DFT results

At the ωB97M-V//ωB97X-D3(BJ) level, gaseous NbH2 (name: niobium dihydride) (remark: not a one-electron transition, so may not be a spectrum's first strong band) shows a change in the cation's energy on relaxing from the neutral's geometry (the cation is rearranged) of -0.62 eV.
According to transition-state theory on r2SCAN+rVV10, the reaction Hhfac → hfac* + H* (by O-H scission; Hhfac = hexafluoroacetylacetone (enol)) on bare Mo(110) slab (1.12 nm² cell, gas at 10 Pa) (remark: this method missed its lab check on sticking probabilities; a lower path may exist; with estimated vibrations) has a log10 of the prefactor of the reaction from the adsorbed state in s⁻¹ (250 °C) of 13.6 and a log10 of the rate constant of the reaction from the adsorbed state in s⁻¹ (250 °C) of 5.7.
According to r2SCAN, an O atom (neighbours Ga at 1.86 Å (which has 4 O), In at 2.06 Å (5 O), In at 2.15 Å (5 O)) in amorphous 1:4:1 indium-gallium-zinc oxide (defect-free, quenched sample 1) (remark: not checked against measurements; a learned potential made the glass) has an initial-state O 1s binding-energy shift (relative to its element's mean in the defect-free film) of 0.12 eV.
At the ωB97X-D3(BJ) level, gaseous Ru(C6H6)(C4H6) (name: (benzene)(butadiene)ruthenium) shows a shortest Ru-C distance (center to ligand) of 2.116 Å, a longest Ru-C distance (center to ligand) of 2.217 Å and a C4H6-Ru-C6H6 angle of 174 degrees.